formula & system & functional & remark & Bader charge averaged over the cations in cation plane 1 [e] & Bader charge averaged over the cations in cation plane 2 [e] & Bader charge averaged over the cations in cation plane 3 [e] & Bader charge averaged over the cations in cation plane 4 [e] & Bader charge averaged over the cations in cation plane 5 [e] & Bader charge averaged over the cations in cation plane 6 [e] \\
\hline
w-Al$_{0.67}$Sc$_{0.33}$N(0001) capacitor (Mo(110) electrodes, shorted, V = 0) & 8 cation planes thick, ordered alloy with zigzag chains of the rarer cation, bcc Mo strained to fit the film, abrupt single-domain model, with 1/3 N removed for each outermost cation at its top interface, polarized toward the top interface, planes counted from the interface that the polarization points away from & r2SCAN+rVV10 & not checked against measurements & 2.18 & 2.23 & 2.22 & 2.22 & 2.22 & 2.22 \\
a shorted capacitor of polar (Pca21) Hf0.5Zr0.5O2 (001) between RuAl(110) electrodes & 8 cation planes thick, ordered alloy, CsCl-type RuAl strained to fit the film, abrupt single-domain model, polarization counted from cubic fluorite, with 1/2 F added for each outermost cation at its top interface, polarized toward the top interface, planes counted from the interface that the polarization points away from & r2SCAN+rVV10 & not checked against measurements & 2.50 & 2.67 & 2.67 & 2.67 & 2.67 & 2.67 \\
a shorted capacitor of wurtzite AlN (0001) between Ti-ended TiN(111) electrodes & 8 cation planes thick, rock-salt TiN strained to fit the film, abrupt single-domain model, with 1/3 N removed for each outermost cation at its top interface, polarized away from the top interface, planes counted from the interface that the polarization points away from & r2SCAN+rVV10 & not checked against measurements & 1.65 & 2.39 & 2.40 & 2.40 & 2.40 & 2.40 \\
a shorted capacitor of tetragonal (P4mm) KNbO3 (001) between VN(001) electrodes & 16 cation planes thick, ending in NbO2 below and KO above, rock-salt VN strained to fit the film, started as one domain, polarized away from the top interface, planes counted from the interface that the polarization points away from & r2SCAN+rVV10 & not checked against measurements & 0.81 & 2.72 & 0.83 & 2.80 & 0.83 & 2.83 \\
shorted metal-ferroelectric-metal structure of Pca2_1 Hf$_{0.5}$Zr$_{0.5}$O$_2$(001) with Ti-terminated TiN(111) as top and bottom electrodes & 8 cation planes thick, ordered alloy, rock-salt TiN strained to fit the film, abrupt single-domain model, polarization counted from cubic fluorite, with V in place of all the outermost cations and 1/2 O added for each outermost cation at its top interface, polarized toward the top interface, planes counted from the interface that the polarization points away from & r2SCAN+rVV10 & not checked against measurements & 2.24 & 2.66 & 2.67 & 2.67 & 2.67 & 2.66 \\
a shorted capacitor of wurtzite Ga0.67Sc0.33N (0001) between Ir-ended IrAl(001) electrodes & 8 cation planes thick, ordered alloy with zigzag chains of the rarer cation, CsCl-type IrAl strained to fit the film, abrupt single-domain model, planes counted from the interface that the polarization points away from & r2SCAN+rVV10 & not checked against measurements & 1.69 & 1.70 & 1.70 & 1.70 & 1.70 & 1.70 \\